First-principles data

Formula  Method  Remark  Result
Ti2AlN(0001) on Ag2SeO4(001)  r2SCAN+rVV10  -  smallest cross-interface atomic separation 1.95 angstrom; interfacial dipole -0.366 eV
1L-SnS2/1L-HfNBr  r2SCAN+rVV10 with HSE06 band edges  this method failed a lab check: barrier for holes  valence-band offset (bottom layer minus the top layer) 0.394 eV
NbSi2 on GaAs(001)  r2SCAN with HSE06 band edges  this method failed a lab check: a barrier's change between two contacts on one III–V crystal; this method failed a lab check: a barrier's change between two nitrides or other such compounds on Si or Ge  electron barrier height 0.526 eV; hole barrier height 0.700 eV
SnSe(100) [Pnma] on SnO2(100)  r2SCAN+rVV10  -  W_sep 0.548 J m⁻²; smallest cross-interface atomic separation 2.16 angstrom; interfacial dipole -1.81 eV
P42/mnm SnO2(110) on F-43m SiC(110)  r2SCAN+rVV10 with HSE06 band edges  -  valence-band offset (film minus the substrate) -1.79 eV; conduction-band offset (film minus the substrate) -1.16 eV
Sn deposited on InAlAs2(110)  r²SCAN  -  interface energy E_int 0.442 J m⁻²
Au(111) deposited on TlAgTe(001)  r2SCAN+rVV10 with HSE06 band edges  this method failed a lab check: a barrier's change between two metals on one substrate  electron barrier height 0.374 eV; hole barrier height 0.505 eV
Na2S(110) on Na2Se(110), fit 3  r2SCAN+rVV10  -  W_sep 0.948 J m⁻²; smallest cross-interface atomic separation 2.82 angstrom; interfacial dipole -0.121 eV